Calculated properties

C₁₈H₂₀N₂NiO₄ (#2); r2SCAN+rVV10 shifted to the HSE06 gap; onset of direct absorption at 1 per μm: 3.55 eV; calculated onset above band gap: 0.38 eV; onset of direct absorption at 10 per μm: 3.74 eV; direct absorption at 589 nm: 0.00 per μm; efficiency of an ideal solar cell 0.5 μm thick by direct absorption: 1.1 %
Sn₇La₃ (#65); r²SCAN; bulk modulus: 55 GPa